DFT results

crystal & symmetry & system & functional & remark & electron-wind coefficient K, the wind's effective charge times the resistivity (negative if pushed along the electron flow) (current along the jump) [μΩ cm] \\
\hline
LaSi2 & I41/amd & jump of one host Si atom into a neighboring Si vacancy, 2.34 Å jump with fractional vector 0, 0, -0.17 & PBEsol + a wind-force scattering model & the same calculation in r2SCAN missed its lab check; its sign is often wrong in transition metals & -255 \\
ruthenium metal & P6_3/mmc, No. 194 & hop of a single Mo impurity into an adjacent Ru vacancy, 2.7 Å jump with fractional vector 1, 1, 0 & r2SCAN + a wind-force scattering model & this method missed its lab check; its sign is often wrong in transition metals & 163 \\